Calculated properties

Calculations on Tl3Bi3VS8 (space group R-3m) with r2SCAN+rVV10 yield a DOS at EF with SOC of 0.20 per eV per atom. With r2SCAN, we obtain for Ca3Au9In2 (space group Immm) a DOS at EF with SOC of 0.30 per eV per atom. With r2SCAN, we obtain for Sr2NiCuSn4 (space group Amm2) a DOS at EF with SOC of 0.39 per eV per atom. With r2SCAN+rVV10, we obtain for AuIrTe2 (space group R-3m) a DOS at EF with SOC of 0.02 per eV per atom. With r2SCAN, we obtain for Cu3AgAu4 (space group Pmma) a DOS at EF with SOC of 0.26 per eV per atom. With r2SCAN, we obtain for Cu4ZnSn (space group F-43m) a DOS at EF with SOC of 0.20 per eV per atom. With r2SCAN, we obtain for La2NiGa4Sn2 (space group I4/mmm) a DOS at EF with SOC of 0.42 per eV per atom. Calculations on CaHf2Zr3N6 (space group C2/m) with r2SCAN yield a DOS at EF with SOC of 0.21 per eV per atom and an atomization energy per atom with SOC of 6.83 eV atom⁻¹. Calculations on CrAu8In2 (space group Immm) with r2SCAN yield a DOS at EF with SOC of 0.33 per eV per atom. With r2SCAN, we obtain for Ca3Pd9AuB2 (space group P-3m1) a DOS at EF with SOC of 0.28 per eV per atom. With r2SCAN, we obtain for Cu4Au3Ga2 (space group C2/m) a DOS at EF with SOC of 0.27 per eV per atom. Calculations on Ti2TaCo (space group P4/mmm) with r2SCAN yield a DOS at EF with SOC of 0.82 per eV per atom and an atomization energy per atom with SOC of 5.53 eV atom⁻¹. With r2SCAN, we obtain for BaPd2Sn2 (space group C2/m) a DOS at EF with SOC of 0.51 per eV per atom. With r2SCAN, we obtain for Y2Ir2Zn (space group Immm) a DOS at EF with SOC of 0.47 per eV per atom and an atomization energy per atom with SOC of 5.31 eV atom⁻¹. With r2SCAN, we obtain for Y3Pt5 (space group Cmmm) a DOS at EF with SOC of 0.33 per eV per atom and an atomization energy per atom with SOC of 5.84 eV atom⁻¹. Calculations on Nd3Pd5Sn5 (space group C2/m) with r2SCAN yield a DOS at EF with SOC of 0.39 per eV per atom. Calculations on Sc3Mg3PtSi2 (space group P-62m) with r2SCAN yield a DOS at EF with SOC of 0.26 per eV per atom and an atomization energy per atom with SOC of 4.26 eV atom⁻¹. With r2SCAN, we obtain for KNa2Hg4 (space group I4/mmm) a DOS at EF with SOC of 0.38 per eV per atom. Calculations on Nb3RuPt2 (space group Pmma) with r2SCAN yield a DOS at EF with SOC of 0.74 per eV per atom and an atomization energy per atom with SOC of 6.40 eV atom⁻¹. Calculations on YCu2Sn2 (space group P4/nmm) with r2SCAN yield a DOS at EF with SOC of 0.30 per eV per atom. With r2SCAN, we obtain for CaIrSi (space group P4/nmm) a DOS at EF with SOC of 0.49 per eV per atom and an atomization energy per atom with SOC of 5.23 eV atom⁻¹. With r2SCAN+rVV10, we obtain for Tl2AcS8 (space group C2/m) a DOS at EF with SOC of 0.24 per eV per atom. Calculations on Sc5Co2Sn (space group I4/mcm) with r2SCAN yield a DOS at EF with SOC of 0.63 per eV per atom. With r2SCAN, we obtain for ZrRuPtIn (space group F-43m) a DOS at EF with SOC of 0.40 per eV per atom. With r2SCAN, we obtain for Li2AgNpS4 (space group P2/m) a DOS at EF with SOC of 0.23 per eV per atom. Calculations on Mn3IrGe (space group P213) with r2SCAN yield a DOS at EF with SOC of 0.45 per eV per atom. With r2SCAN, we obtain for Ba2AuAl7 (space group P4mm) a DOS at EF with SOC of 0.32 per eV per atom. With r2SCAN, we obtain for Ca2Au3Zn (space group Cm) a DOS at EF with SOC of 0.44 per eV per atom. Calculations on SrAu2Si (space group Cmcm) with r2SCAN yield a DOS at EF with SOC of 0.32 per eV per atom. With r2SCAN, we obtain for Ta4RhC2 (space group Cmcm) a DOS at EF with SOC of 0.46 per eV per atom and an atomization energy per atom with SOC of 7.84 eV atom⁻¹. Calculations on LiUAsN (space group P4/nmm) with r2SCAN yield a DOS at EF with SOC of 0.53 per eV per atom. With r2SCAN, we obtain for Hf6Si2B (space group P-62m) a DOS at EF with SOC of 0.46 per eV per atom and an atomization energy per atom with SOC of 6.38 eV atom⁻¹.